MgZn3O4 (P3m1, trigonal), [0001] axis strained by +2%, remaining dimensions unchanged
functional: DFT-PBEsol
strain energy per atom: 2.679 meV atom⁻¹
uniaxial normal stress (compression negative): 3.937 GPa

Li8GeO6 (P6_3cm, hexagonal), [1-100] axis strained by +4.5%, remaining dimensions unchanged
functional: rigid-ion Morse (force field)
strain energy per atom: 8.399 meV atom⁻¹
uniaxial normal stress (compression negative): 5.912 GPa

cubic BaTiO3 (Pm-3m), +1.5% uniaxial strain along [001]
functional: PET-MAD-S 1.6 (machine-learned potential)
strain energy per atom: 2.119 meV atom⁻¹
uniaxial normal stress (compression negative): 3.503 GPa

cubic LaTiO3 (Pm-3m), +2.4% biaxial strain in the (001) plane
functional: DFT-PBEsol
remark: doubtful
strain energy per atom: 14.08 meV atom⁻¹

MgZnO2 (P4/mmm, tetragonal), biaxially strained by -2.25% in the (100) plane, cell otherwise fixed
functional: rigid-ion Morse (force field)
strain energy per atom: 13.53 meV atom⁻¹
mean in-plane stress σ∥ (positive = tensile): -11.00 GPa

NbOsO4 (Cmmm, orthorhombic), under uniaxial strain of +1% in the [100] direction
functional: MACE-MPA-0 (machine-learned potential)
remark: doubtful: it relaxed to a cell whose proportions differ from the given one's by over 8%
strain energy per atom: 0.632 meV atom⁻¹
uniaxial normal stress (compression negative): 1.760 GPa

SnGeBi4Se8, 2D sheet, biaxially strained in plane by +2%
functional: DFT (r2SCAN)
strain energy per atom: 4.871 meV atom⁻¹
mean normal membrane stress (tension positive): 1.915 N/m

CdHgS2 (Pmm2, orthorhombic), -2% (100) biaxial strain
functional: Stillinger-Weber (force field)
strain energy per atom: 7.705 meV atom⁻¹
mean in-plane stress σ∥ (positive = tensile): -2.511 GPa

TlTe (thallium monotelluride) (I4/mcm, tetragonal), biaxially strained by +2% in the (100) plane, cell otherwise fixed
functional: MACE-MPA-0 (machine-learned potential)
strain energy per atom: 4.767 meV atom⁻¹
mean in-plane stress σ∥ (positive = tensile): 1.046 GPa

MgLa2O4 (I4/mmm, tetragonal), [110] axis strained by +2.4%, remaining dimensions unchanged
functional: SevenNet-0 (machine-learned potential)
strain energy per atom: 4.654 meV atom⁻¹
uniaxial normal stress (compression negative): 4.392 GPa

Bi2FeAlO6 (R3, rhombohedral), +2.25% [1-100]/[0001] shear strain
functional: MACE-MPA-0+D3(BJ) (machine-learned potential)
strain energy per atom: 0.934 meV atom⁻¹
shear component of the stress tensor: 1.097 GPa

CoAg2Al3 (P3m1, trigonal), under uniaxial strain of -2% in the [1-100] direction
functional: EAM (force field)
remark: doubtful: it relaxed to a cell whose proportions differ from the given one's by over 8%
strain energy per atom: 2.398 meV atom⁻¹
uniaxial normal stress (compression negative): -2.425 GPa

C (carbon), 2D sheet, uniaxial strain of +1% in the sheet plane, transverse to the shortest primitive vector, no Poisson relaxation
functional: PW91
remark: doubtful: the k-mesh, or the interpolation on it, may be too coarse
strain energy per atom: 2.131 meV atom⁻¹
2D uniaxial stress σ (positive in tension): 2.904 N/m

Sc3InN4 (R-3m, rhombohedral), under uniaxial strain of -0.75% in the [1-100] direction
functional: WC
strain energy per atom: 0.751 meV atom⁻¹
uniaxial normal stress (compression negative): -2.751 GPa

ZnSnF6 (Pm), -4.5% biaxial strain in the (100) plane, other dimensions held
functional: r2SCAN+rVV10
strain energy per atom: 26.83 meV atom⁻¹
mean in-plane stress σ∥ (positive = tensile): -7.835 GPa

In3GaP4 (R3m, rhombohedral), under uniaxial strain of -1.5% in the [0001] direction
functional: GFN1-xTB (tight binding)
strain energy per atom: 1.770 meV atom⁻¹
uniaxial normal stress (compression negative): -1.487 GPa

InAl2N3 (P3m1, trigonal), under uniaxial strain of +3% in the [11-20] direction
functional: DFT (LDA)
remark: doubtful: it includes the strain energy of another functional's geometry
strain energy per atom: 14.52 meV atom⁻¹

3R-MoSSe, -2% (0001) biaxial strain
functional: MACE-MPA-0+D3(BJ) (machine-learned potential)
strain energy per atom: 14.15 meV atom⁻¹
mean in-plane stress σ∥ (positive = tensile): -6.267 GPa

anatase titania (I4_1/amd, tetragonal), biaxially strained by +2.4% in the (001) plane, cell otherwise fixed
functional: DFT-PBE
strain energy per atom: 17.34 meV atom⁻¹
mean in-plane stress σ∥ (positive = tensile): 9.675 GPa

InGaN2 (P3m1), +1% biaxial strain in the (0001) plane
functional: PET-OMat-S (machine-learned potential)
strain energy per atom: 2.494 meV atom⁻¹
mean in-plane stress σ∥ (positive = tensile): 2.782 GPa

ZnGeN2 (zinc germanium nitride) (R3m, rhombohedral), -1.6% (0001) biaxial strain
functional: PET-OMAD-S (machine-learned potential)
strain energy per atom: 6.685 meV atom⁻¹
mean in-plane stress σ∥ (positive = tensile): -5.910 GPa

3R-MoSe2 (R3m), +1% biaxial strain in the (0001) plane, other dimensions held
functional: rev-vdW-DF2
strain energy per atom: 2.537 meV atom⁻¹
mean in-plane stress σ∥ (positive = tensile): 2.112 GPa

GaN (gallium(III) nitride), under uniaxial strain of +2% in the [1-100] direction
functional: Stillinger-Weber (force field)
strain energy per atom: 4.007 meV atom⁻¹
uniaxial normal stress (compression negative): 5.682 GPa

Hf2ZrS2Se4, 2D sheet, in-plane uniaxial ε = +0.75%, ⊥ shortest lattice translation
functional: CHGNet 0.3.0 (machine-learned potential)
strain energy per atom: 0.175 meV atom⁻¹
2D uniaxial stress σ (positive in tension): 0.198 N/m